With r2SCAN+rVV10, we obtain for the etch step (*O)2HfF2 + H2O(g) → (*O)HfF2(OH) + *OH (H2O breaking the Hf-O back bond; once the site has reacted with 1 HF; Hf in place of the reacting Si atom; the site also has a dative bond to *OH) on α-cristobalite SiO2(101) at a single-silanol coverage of 4.9 groups/nm² (computational cell spanning 1.63 nm² in the surface plane) (remark: this method missed its lab check on barriers) a ΔE‡ relative to the adsorbed reactants of 0.95 eV, an ETS (relative to separated reactants) of -0.11 eV and an energy barrier for the reverse reaction, starting from an intermediate of 0.03 eV.
Calculations on AlMe2F adsorbed on hydroxylated α-Al2O3(0001), with 15.3 bridging OH per nm² (adsorbed without dissociation, 0.73/nm²) with ωB97M-V//r2SCAN+rVV10 (remark: not checked against measurements; counts from the monomer, though the vapour can be largely dimers) yield an adsorption energy, defined as E(adsorbate/surface) − E(surface) − E(free adsorbate) of -2.02 eV.
Calculations on an O atom (bonded to 2 Ga and 1 Zn; 3.61 Å from the defect) at an O vacancy (charge +2; the missing O was bonded to 1 In, 2 Ga and 1 Zn; nearest metals Ga at 1.9 Å, Ga at 2.0 Å, Zn at 2.1 Å, In at 2.5 Å and Zn at 3.7 Å) in amorphous InGaZnO4 of low density (5.24 g/cm³) with HSE06 on r2SCAN geometries (remark: such values missed their lab check; a learned potential made the glass; includes a lasting rearrangement of the glass) yield a C_Q (e²qQ/h) of ¹⁷O of 4.17 MHz.
With r2SCAN+rVV10 on rescaled PBEsol geometries, we obtain for the (3 2 -1) facet of WSi2 (C11b structure, unreconstructed, vicinal to (110), third lowest-energy edge termination in PBEsol at midway chemical potentials, whose least coordinated atom is W with 5 neighbours, with 1 fewer Si atom per period than the crystal and its terraces would have) (remark: not checked against measurements) a surface energy σ (chemical potentials midway between the pure elements' limits) of 3.31 J m-2.